Simulation summary

Formula & Functional & Remark & ΔE$_{ads}$ at the bottom of the step, from the free atom (negative for exothermic adsorption) [eV] \\
\hline
a single Cu adatom at a B step (with a triangular microfacet), with Si in every second site of its edge, of Cu(111) & RPBE & the same calculation in r2SCAN+rVV10 missed its lab check on metal adatoms; the added element's arrangement is assumed & -2.808 \\
single Ir adatom at a close-packed step on Ir(100) & r²SCAN+rVV10 & this method missed its lab check on metal adatoms & -7.192 \\
single Ir adatom at a close-packed step on the Rh(100) surface & r²SCAN+rVV10 & this method missed its lab check on metal adatoms; the program warned about an electronic state; the slab's magnetism may be an artefact & -6.701 \\
a single Ir adatom at an A step (with a square microfacet) of Ru(0001) & DFT-PBEsol & the same calculation in r2SCAN+rVV10 missed its lab check on metal adatoms & -8.199 \\
Mo adatom at a close-packed step on Mo(110) with Ta at alternate step-edge sites & r²SCAN+rVV10 & this method missed its lab check on metal adatoms; the slab's magnetism may be an artefact; the added element's arrangement is assumed & -5.551 \\